Within PBEsol, orthorhombic AlAuMn2O6 [Pmm2, orthorhombic] (under an applied pressure of 5 GPa) is found to have a DOS within ~0.2 eV of EF of 0.390 states/eV per atom, a near-EF spin polarization of 78.81 % and a maximum spin magnetic moment on a single atom of 3.133 μ_B.
Within LDA, tetragonal HfN2Ta [P4/mmm, tetragonal] (remark: doubtful) is found to have a DOS within ~0.2 eV of EF of 0.358 states/eV per atom.
Within LDA, monoclinic HfMoS4 [Pm, monoclinic] is found to have a DOS within ~0.2 eV of EF of 0.548 states/eV per atom.
Within optB88-vdW, trigonal palladium disulfide [P-3m1, trigonal] is found to have a DOS within ~0.2 eV of EF of 0.325 states/eV per atom and a ⟨vF⟩ of 4.235 10⁵ m/s.
Within revPBE, SnTiReTe6 [Cm] is found to have a DOS within ~0.2 eV of EF of 0.418 states/eV per atom.
orthorhombic distrontium cuprate [Immm, orthorhombic] was studied in r2SCAN, where its DOS within ~0.2 eV of EF equals 0.116 states/eV per atom.
Within PBEsol, δ-tantalum nitride is found to have a DOS within ~0.2 eV of EF of 0.402 states/eV per atom.
hexagonal niobium phosphide [P-6m2, hexagonal] was studied in PBE, where its DOS within ~0.2 eV of EF equals 0.270 states/eV per atom, its G_VRH equals 113.0 GPa, its modulus of elasticity (Hill average) equals 281.7 GPa, its single-crystal elastic constant C11 equals 262.7 GPa, its single-crystal elastic constant C12 equals 110.2 GPa and its single-crystal elastic constant C13 equals 144.1 GPa.
Within vdW-DF-cx, A15 AuNb3 is found to have a DOS within ~0.2 eV of EF of 1.463 states/eV per atom.
Within PBE, tetragonal GaGeMn6 [P4/mmm, tetragonal] is found to have a DOS within ~0.2 eV of EF of 1.159 states/eV per atom, a near-EF spin polarization of 29.02 % and a maximum spin magnetic moment on a single atom of 1.999 μ_B.
Within PBE, trigonal Se3TaTeW [P3m1, trigonal] ((0001) plane strained biaxially by +1.2%) is found to have a DOS within ~0.2 eV of EF of 0.475 states/eV per atom.
orthorhombic cobalt monoboride [Pnma, orthorhombic] (under an applied pressure of 10 GPa) was studied in PBE (remark: doubtful), where its DOS within ~0.2 eV of EF equals 0.172 states/eV per atom.
Within PBEsol, a freestanding sheet of CuI2O2Sr2 (biaxial strain ε∥ = +1%) (remark: doubtful) is found to have a DOS within ~0.2 eV of EF of 0.186 states/eV per atom.
rhombohedral C5Ti4W [R-3m, rhombohedral] ((0001) plane strained biaxially by +0.8%) was studied in LAK, where its DOS within ~0.2 eV of EF equals 0.208 states/eV per atom.
Within LDA, B2 AuMg (under an applied pressure of 10 GPa) is found to have a DOS within ~0.2 eV of EF of 0.266 states/eV per atom and a ⟨vF⟩ of 13.65 10⁵ m/s.
RuSi2 [Fm-3m] (on the lattice of CoSi2) was studied in LDA, where its DOS within ~0.2 eV of EF equals 0.568 states/eV per atom, its ⟨vF⟩ equals 6.722 10⁵ m/s, its single-crystal elastic constant C11 equals 355.9 GPa, its single-crystal elastic constant C12 equals 387.6 GPa and its single-crystal elastic constant C44 equals -38.54 GPa.
Within LDA, trigonal STe5Zr3 [P3m1, trigonal] ((0001) plane strained biaxially by -1%) is found to have a DOS within ~0.2 eV of EF of 0.323 states/eV per atom.
orthorhombic As2Cu [Pnnm, orthorhombic] was studied in r2SCAN, where its DOS within ~0.2 eV of EF equals 0.417 states/eV per atom.
corundum-type vanadium sesquioxide [R-3c, rhombohedral] was studied in vdW-DF-cx, where its DOS within ~0.2 eV of EF equals 0.955 states/eV per atom and its maximum spin magnetic moment on a single atom equals 1.205 μ_B. When it is measured, the ordered moment is 1.2 μB (for V).
Within PBEsol, tetragonal K2Se6WZr [P4/mmm, tetragonal] is found to have a DOS within ~0.2 eV of EF of 0.479 states/eV per atom.
Within PBE, monoclinic IrPt3Si4 [Pm, monoclinic] (sheared by +1.5% between the [001] and [010] axes) is found to have a DOS within ~0.2 eV of EF of 0.246 states/eV per atom, a strain energy of 1.090 meV atom⁻¹ and a shear stress of 1.538 GPa.
orthorhombic O4TaTi [Cmmm, orthorhombic] (under an applied pressure of 15 GPa) was studied in PW91, where its DOS within ~0.2 eV of EF equals 0.576 states/eV per atom.
monoclinic CoIr2PtSi4 [Pm, monoclinic] was studied in r2SCAN, where its DOS within ~0.2 eV of EF equals 0.240 states/eV per atom.
MnP-type NiSi [Pnma] (+2.4% uniaxial strain along [001]) was studied in PW91, where its DOS within ~0.2 eV of EF equals 0.309 states/eV per atom, its strain energy equals 2.704 meV atom⁻¹ and its σ (uniaxial, tension positive) equals 2.666 GPa.